- an isolated pair of neutral H and Ni atoms, lowest electronic state found, relative to the separate atoms: scalar-relativistic Hartree-Fock (remark: not checked against measurements) interatomic potential at 0.6 Å 32.31 eV, interatomic potential at 0.7 Å 18.66 eV, interatomic potential at 0.8 Å 11.04 eV, interatomic potential at 0.9 Å 6.516 eV, interatomic potential at 1 Å 3.757 eV, interatomic potential at 1.1 Å 1.931 eV
- an isolated pair of neutral Ar and Zn atoms, lowest electronic state found, relative to the separate atoms: scalar-relativistic PBE0 (remark: not checked against measurements) interatomic potential at 3 Å 0.145 eV, interatomic potential at 3.25 Å 0.064 eV, interatomic potential at 3.5 Å 0.024 eV
- neutral Rh atom interacting with a neutral Pd atom in vacuum, lowest state found, E(AB) − E(A) − E(B): scalar-relativistic CCSD(T) (remark: not checked against measurements) interatomic potential at 1.1 Å 125.5 eV, interatomic potential at 1.2 Å 79.67 eV, interatomic potential at 1.3 Å 49.81 eV, interatomic potential at 1.4 Å 30.67 eV, interatomic potential at 1.6 Å 10.86 eV
- an isolated pair of neutral C and Fe atoms, lowest electronic state found, relative to the separate atoms: scalar-relativistic PBE0 (remark: not checked against measurements) interatomic potential at 1.4 Å -2.826 eV
- an isolated pair of neutral O and Ag atoms, lowest electronic state found, relative to the separate atoms: scalar-relativistic CCSD(T) (remark: not checked against measurements) interatomic potential at 1.1 Å 30.39 eV, interatomic potential at 1.2 Å 17.80 eV, interatomic potential at 1.3 Å 9.881 eV, interatomic potential at 1.4 Å 4.991 eV, interatomic potential at 1.5 Å 1.965 eV, interatomic potential at 1.6 Å 0.126 eV
- an isolated pair of neutral B and Pt atoms, lowest electronic state found, relative to the separate atoms: scalar-relativistic Hartree-Fock (remark: not checked against measurements) interatomic potential at 0.2 Å 6187.5 eV, interatomic potential at 0.25 Å 3798.4 eV, interatomic potential at 0.3 Å 2493.7 eV, interatomic potential at 0.35 Å 1692.5 eV, interatomic potential at 0.4 Å 1177.1 eV, interatomic potential at 0.45 Å 840.3 eV
- neutral C atom interacting with a neutral Zr atom in vacuum, lowest state found, E(AB) − E(A) − E(B): scalar-relativistic ωB97M-V (remark: not checked against measurements) interatomic potential at 0.9 Å 62.26 eV, interatomic potential at 1 Å 34.66 eV, interatomic potential at 1.1 Å 17.84 eV, interatomic potential at 1.2 Å 7.802 eV, interatomic potential at 1.3 Å 1.832 eV, interatomic potential at 1.4 Å -1.654 eV
- neutral Zr atom interacting with a neutral Te atom in vacuum, lowest state found, E(AB) − E(A) − E(B): scalar-relativistic ωB97M-V (remark: not checked against measurements) interatomic potential at 0.35 Å 8219.4 eV, interatomic potential at 0.4 Å 5636.4 eV, interatomic potential at 0.45 Å 4029.0 eV, interatomic potential at 0.5 Å 2991.9 eV, interatomic potential at 0.6 Å 1731.9 eV, interatomic potential at 0.7 Å 1019.6 eV
- neutral O atom interacting with a neutral Pd atom in vacuum, lowest state found, E(AB) − E(A) − E(B): scalar-relativistic LDA (remark: not checked against measurements) interatomic potential at 0.2 Å 6985.6 eV, interatomic potential at 0.25 Å 4340.4 eV, interatomic potential at 0.3 Å 2824.7 eV, interatomic potential at 0.35 Å 1924.8 eV, interatomic potential at 0.4 Å 1366.8 eV, interatomic potential at 0.45 Å 998.9 eV
- neutral W atom interacting with a neutral Hg atom in vacuum, lowest state found, E(AB) − E(A) − E(B): scalar-relativistic r2SCAN (remark: not checked against measurements) interatomic potential at 1 Å 328.0 eV, interatomic potential at 1.1 Å 206.8 eV
- neutral Rb atom interacting with a neutral In atom in vacuum, lowest state found, E(AB) − E(A) − E(B): scalar-relativistic ωB97M-V (remark: not checked against measurements) interatomic potential at 2.2 Å 3.131 eV, interatomic potential at 2.4 Å 1.491 eV, interatomic potential at 2.6 Å 0.599 eV, interatomic potential at 2.8 Å 0.138 eV, interatomic potential at 3 Å -0.164 eV
- neutral Ni atom interacting with a neutral W atom in vacuum, lowest state found, E(AB) − E(A) − E(B): scalar-relativistic Hartree-Fock (remark: not checked against measurements; lacks spin-orbit coupling, which matters here) interatomic potential at 1 Å 140.2 eV, interatomic potential at 1.1 Å 86.10 eV, interatomic potential at 1.2 Å 54.13 eV, interatomic potential at 1.3 Å 35.21 eV, interatomic potential at 1.4 Å 24.00 eV, interatomic potential at 1.5 Å 17.20 eV